compound, system, functional, remark, Zn 1s XPS binding energy shift (initial-state approximation) referenced to the mean of all Zn sites in the defect-free film [eV], initial-state Zn 1s core-level binding energy shift relative to the same atom in the defect-free structure [eV]
amorphous In-Ga-Zn-O (In:Ga:Zn = 1:3:6), "Zn atom (bonded to 4 O; to 5 O without the defect; 3.16 Å from the defect) at interstitial H (charge +1; as a hydroxyl; nearest metals Ga at 2.4 Å, Zn at 2.4 Å, Ga at 2.6 Å, In at 2.9 Å and Ga at 3.1 Å)", r2SCAN meta-GGA, "not checked against measurements; a learned potential made the glass; without the cell's charged background, about 0.2 eV higher per unit of positive charge; with the core hole its sign may differ", 0.03, 0.47
amorphous In-Ga-Zn-O (In:Ga:Zn = 5:1:6), "Zn atom (neighbours O at 1.92, 1.94, 1.97 and 2.03 Å; nearest metal Zn at 2.89 Å; 2.39 Å from the defect) at interstitial H (charge +1; as a hydroxyl; nearest metals Zn at 2.4 Å, Zn at 2.6 Å, In at 2.7 Å, In at 2.9 Å and Zn at 3.0 Å)", r2SCAN meta-GGA, "not checked against measurements; a learned potential made the glass; without the cell's charged background, about 0.2 eV higher per unit of positive charge; with the core hole its sign may differ", 0.11, 0.47
amorphous In-Ga-Zn-O (In:Ga:Zn = 1:1:4), "Zn atom (bonded to 4 O; 3.14 Å from the defect) at an O vacancy (charge +2; the missing O was bonded to 1 In, 1 Ga and 2 Zn; nearest metals Zn at 1.7 Å, Zn at 2.1 Å, Ga at 2.3 Å, In at 2.7 Å and Zn at 3.1 Å)", r2SCAN meta-GGA, "not checked against measurements; a learned potential made the glass; without the cell's charged background, about 0.2 eV higher per unit of positive charge; with the core hole its sign may differ", -0.10, 0.26
amorphous In-Ga-Zn-O (In:Ga:Zn = 1:2:1), "Zn atom (bonded to 4 O; 2.47 Å from the defect) at interstitial H (charge -1; as a hydroxyl; nearest metals Ga at 2.4 Å, Zn at 2.5 Å, Zn at 2.5 Å, In at 2.6 Å and Ga at 2.8 Å)", r2SCAN meta-GGA, "not checked against measurements; a learned potential made the glass; metals trap two of the electrons, and in HSE06 such forms are almost never as stable as charge +1; without the cell's charged background, about 0.2 eV higher per unit of positive charge; with the core hole its sign may differ", 0.29, -0.03
non-crystalline InGaZnO₄, "Zn atom (bonded to 4 O; 1.63 Å from the defect) at an O vacancy (charge +2; the missing O was bonded to 2 Ga and 1 Zn; nearest metals Zn at 1.6 Å, Ga at 2.3 Å, Ga at 2.3 Å, Ga at 2.6 Å and Ga at 3.2 Å)", r2SCAN meta-GGA, "not checked against measurements; a learned potential made the glass; without the cell's charged background, about 0.2 eV higher per unit of positive charge; with the core hole its sign may differ", 0.73, 0.47
amorphous In-Ga-Zn oxide (In:Ga:Zn = 1:1:2), "Zn atom (bonded to 5 O; 3.87 Å from the defect) at interstitial H (charge -1; as a hydroxyl; nearest metals Zn at 2.3 Å, Zn at 2.3 Å, Ga at 2.5 Å, Ga at 2.8 Å and In at 3.0 Å)", r2SCAN meta-GGA, "not checked against measurements; a learned potential made the glass; metals trap two of the electrons, and in HSE06 such forms are almost never as stable as charge +1; without the cell's charged background, about 0.2 eV higher per unit of positive charge; with the core hole its sign may differ", -0.27, -0.16
amorphous In-Ga-Zn-O (In:Ga:Zn = 4:2:3), "Zn atom (bonded to 3 O and 1 H; to 4 O without the defect; 2.07 Å from the defect) at an O vacancy holding one H (charge +1; as H on metal; the missing O was bonded to 2 In and 1 Zn; nearest metals In at 2.0 Å, Zn at 2.1 Å, In at 2.1 Å, Ga at 3.5 Å and In at 3.5 Å)", r2SCAN meta-GGA, "not checked against measurements; a learned potential made the glass; without the cell's charged background, about 0.2 eV higher per unit of positive charge; with the core hole its sign may differ", 0.61, 1.01
amorphous In-Ga-Zn-O (In:Ga:Zn = 2:1:1), "Zn atom (bonded to 3 O and 1 H; to 4 O without the defect; 1.85 Å from the defect) at an O vacancy holding one H (charge +1; as H on metal; the missing O was bonded to 1 Ga and 2 Zn; nearest metals Ga at 1.9 Å, Zn at 2.0 Å, Zn at 2.8 Å, Zn at 3.0 Å and Zn at 3.3 Å)", r2SCAN meta-GGA, "not checked against measurements; a learned potential made the glass; without the cell's charged background, about 0.2 eV higher per unit of positive charge; with the core hole its sign may differ", 0.47, 0.93
amorphous In-Ga-Zn-O (In:Ga:Zn = 2:1:3), "Zn atom (bonded to 5 O; 2.99 Å from the defect) at interstitial H (charge -1; as H on metal; nearest metals Zn at 1.6 Å, Zn at 1.9 Å, Zn at 2.1 Å, Zn at 2.3 Å and Zn at 3.0 Å)", r2SCAN meta-GGA, "not checked against measurements; a learned potential made the glass; usually not the lowest form at this charge; without the cell's charged background, about 0.2 eV higher per unit of positive charge; with the core hole its sign may differ", -0.29, -0.04
"indium zinc oxide (amorphous, 1 In per 1 Zn)", "Zn atom (bonded to 4 O; 3.43 Å from the defect) at interstitial H (charge -1; as a hydroxyl; nearest metals Zn at 2.4 Å, Zn at 2.4 Å, Zn at 2.5 Å, In at 2.7 Å and In at 3.0 Å)", r2SCAN meta-GGA, "not checked against measurements; a learned potential made the glass; it may ionize in a larger cell; metals trap two of the electrons, and in HSE06 such forms are almost never as stable as charge +1; without the cell's charged background, about 0.2 eV higher per unit of positive charge; with the core hole its sign may differ", 0.00, -0.16
amorphous In-Ga-Zn-O (In:Ga:Zn = 3:1:2), "Zn atom (bonded to 5 O; to 6 O without the defect; 3.11 Å from the defect) at interstitial H (charge -1; as a hydroxyl; nearest metals Zn at 2.5 Å, Ga at 2.9 Å, In at 2.9 Å, Ga at 2.9 Å and In at 3.0 Å)", r2SCAN meta-GGA, "not checked against measurements; a learned potential made the glass; it may ionize in a larger cell; metals trap two of the electrons, and in HSE06 such forms are almost never as stable as charge +1; without the cell's charged background, about 0.2 eV higher per unit of positive charge; with the core hole its sign may differ", 0.00, 0.34
amorphous In-Zn oxide (In:Zn = 1:3), "Zn atom (bonded to 5 O; 3.44 Å from the defect) at interstitial H (charge +1; as a hydroxyl; nearest metals Zn at 2.5 Å, Zn at 2.5 Å, Zn at 2.6 Å, Zn at 2.6 Å and Zn at 2.6 Å)", r2SCAN meta-GGA, "not checked against measurements; a learned potential made the glass; includes a lasting rearrangement of the glass; without the cell's charged background, about 0.2 eV higher per unit of positive charge; with the core hole its sign may differ", -0.36, 0.10
amorphous In-Ga-Zn-O (In:Ga:Zn = 5:1:3), "Zn atom (bonded to 4 O; 3.84 Å from the defect) at an O vacancy (charge 0; the missing O was bonded to 2 In and 2 Zn; nearest metals Zn at 1.7 Å, Zn at 1.8 Å, In at 2.4 Å, In at 2.7 Å and Zn at 2.7 Å)", r2SCAN meta-GGA, not checked against measurements; a learned potential made the glass; with the core hole its sign may differ, 0.07, 0.08
"gallium zinc oxide (amorphous, 1 Ga per 5 Zn)", "Zn atom (bonded to 4 O; 3.31 Å from the defect) at interstitial H (charge -1; as H on metal; nearest metals Zn at 1.6 Å, Zn at 2.7 Å, Zn at 2.8 Å, Zn at 3.0 Å and Zn at 3.2 Å)", r2SCAN meta-GGA, "not checked against measurements; a learned potential made the glass; usually not the lowest form at this charge; includes a lasting rearrangement of the glass; without the cell's charged background, about 0.2 eV higher per unit of positive charge; with the core hole its sign may differ", -0.27, 0.03